First-principles data

formula  system  method  remark  shortest bond from adsorbate C to surface Ga [angstrom]  shortest bond from adsorbate C to surface Zn [angstrom]  shortest bond from adsorbate C to surface O [angstrom]  largest change in C–C bond distance upon adsorption [angstrom]  largest Δd(C-F) on adsorption [angstrom]
hexafluorobutadiene adsorbed on bare amorphous InGaZnO4  coverage 0.86 per nm², intact  r²SCAN+rVV10  one small patch, and a learned potential made the glass; a bond of the surface opens  2.01  1.99  1.32  0.209  0.133